Simulation summary

low-density a-InGaZnO₄ model with ρ = 5.53 g·cm⁻³, O atom (neighbours Zn at 1.95 Å (which has 3 O), Zn at 2.06 Å (4 O), In at 2.14 Å (6 O), In at 2.14 Å (5 O); 2.73 Å from the defect) at an O vacancy (charge +1; the missing O was bonded to 2 In, 1 Ga and 1 Zn; nearest metals Ga at 1.7 Å, Zn at 2.0 Å, In at 2.5 Å, In at 2.9 Å and Ga at 3.2 Å); DFT-r2SCAN (remark: a learned potential made the glass; this form is never the stable one in HSE06); N_s↑ − N_s↓ in the atom's PAW sphere: 0.006 electrons; p component of the local spin magnetization in the PAW sphere: 0.046 electrons